Computed values

Task: estimate the r²SCAN+rVV10 result for Al,Si-codoped polar orthorhombic (Pca2_1) HfO₂ with Al on 6.25% and Si on 3.12% of the cation sites and compensating vacancies on 1.56% of the O sites (zero stress, one Hf₂₉Al₂SiO₆₃ SQS supercell, coherent switching path through the t-phase) (remark: not checked against measurements; the tetragonal structure is distorted).
Answer: transition-state energy for polarization switching, relative to the initial polar state 67.0 meV per formula unit, energy offset of the reversed-polarization state from the starting state, without dopant migration 56.0 meV per formula unit and ferroelectric polarization Ps along c, half of the total reversal 2P_s 38.2 μC/cm2

Q: What does DFT-LDA give for polar orthorhombic ZrO₂ (space group 29) with cation-site Al at 6.25% and compensating O vacancies on 1.56% of the O sublattice (film orientation (001), +1% biaxial strain, single quasi-random Zr₃₀Al₂O₆₃ supercell, lowest unconstrained path located for switching 32 formula units) (remark: not checked against measurements; the path passes a structure below both polar states)?
A: The transition-state energy for polarization switching, relative to the initial polar state is 19.4 meV per formula unit.